Simulation summary

Ni₁.₂₅Mg₀.₇₅V₂O₇ in P2₁/c, substitutionally disordered alloy by r2SCAN+U → enthalpic interaction parameter 0.001 eV per shared site, total spin moment per atom 0.00 μB per atom